Compound & Case & Method & Remark & Smallest bond length d(O–In) [angstrom] & Largest bond length d(O–In) [angstrom] & O–Hf bond length to the adsorbate [angstrom] \\
\hline
hydroxylated (111) surface of bixbyite-type In2O3 with a bridging OH coverage of 3.4 nm⁻² & surface O atom (bonded to 3 In, and to Hf of the adsorbate; 0.7 Å below the adsorbate-free surface's top heavy atom; one of 2 alike) beside reacted HfCl4 (split into Cl3Hf (on In and O) and Cl (on In)), coverage 0.56 per nm² & r2SCAN+rVV10 & other products may be lower & 2.16 & 2.38 & 2.15 \\